{"formula": "TiV4", "sg": "Fmmm", "xc": "DFT (PBEsol)", "density [g/cm³]": 6.137, "average nearest-neighbor distance ⟨dNN⟩ [angstrom]": 2.501, "a-axis length [angstrom]": 3.001, "cell parameter along the b axis [angstrom]": 4.337, "unit-cell parameter c [angstrom]": 20.93, "average V-site bond length (first coordination sphere) [angstrom]": 2.706}
{"formula": "Cu2Sn3GeTe6", "sg": "C2/m", "xc": "PET-OMAD-S (machine-learned potential)", "volume [Å³ per atom]": 26}
{"formula": "Hf4GaC2Te", "sg": "P-6m2", "xc": "DFT-LDA", "N(E) within ~0.2 eV of EF [states/eV per atom]": 0.217}
{"formula": "LaSn", "sg": "Cmcm", "case": "+4.5% shear, axes [100] and [010]", "xc": "r2SCAN meta-GGA", "N(E) within ~0.2 eV of EF [states/eV per atom]": 0.755, "average vF [10⁵ m/s]": 3.487, "strain energy [meV/atom]": 5.795, "shear stress [GPa]": 1.281}
{"formula": "TiW2Re4", "sg": "I4mm", "xc": "PBEsol+DMFT", "largest persistent d-electron local moment in the paramagnet [μB]": 0.088, "max. instantaneous d moment [μB]": 1.571, "mass enhancement factor": 1.017}
{"formula": "Ir2NiCuAl2", "sg": "P4mm", "case": "-3.6% [110] uniaxial strain", "xc": "MACE-MPA-0 (machine-learned potential)", "strain energy [meV/atom]": 12.88, "uniaxial stress σ (positive in tension) [GPa]": -8.507}
{"formula": "Ce2AgAuSi2", "sg": "P3m1", "xc": "MACE-MPA-0 (machine-learned potential)", "bulk elastic modulus [GPa]": 69}
{"formula": "Rb2CuNiCl6", "sg": "P-3m1", "xc": "DFT (PBEsol)", "remark": "doubtful: the average over energy may be far from the value at the Fermi level itself, and can even change the other way", "N(E) within ~0.2 eV of EF [states/eV per atom]": 0.741}
{"formula": "Co2NiCuAl4", "sg": "Pmm2", "xc": "DFT (PBEsol)", "E_form [eV per atom]": -0.5}
{"formula": "PrFe2C2", "sg": "I4/mmm", "xc": "WC", "N(E) within ~0.2 eV of EF [states/eV per atom]": 1.607, "spin polarization ratio near the Fermi energy [%]": 75.78, "maximum site-projected spin moment [μB]": 1.838}
{"formula": "Ca2Ag2ZrSe4S", "sg": "Cm", "xc": "r2SCAN meta-GGA", "hole effective mass mh* harmonically averaged over directions [mₑ]": 0.482}
{"formula": "La6Bi3PTe2", "sg": "C2/m", "xc": "DFT-LDA", "remark": "doubtful: it includes the strain energy of another functional's geometry", "E_form [eV per atom]": -1.4}
{"formula": "Ba2Zn2GeSn", "sg": "P-6m2", "xc": "r2SCAN meta-GGA", "volume [Å³ per atom]": 30}
{"formula": "C16H20S2", "sg": "P-1", "xc": "r²SCAN+D3(BJ)", "lowest optical-branch frequency at the BZ center (negative for an imaginary mode) [cm⁻¹]": 48.24}
{"formula": "VRhAuZn", "sg": "I-4m2", "xc": "PET-OMat-S (machine-learned potential)", "volume [Å³ per atom]": 15}
{"formula": "Mg2Ag3Cd3", "sg": "P-6m2", "case": "-1.6% uniaxial strain along [1-100]", "xc": "PET-OMAD-S (machine-learned potential)", "strain energy [meV/atom]": 1.295, "uniaxial stress σ (positive in tension) [GPa]": -1.368}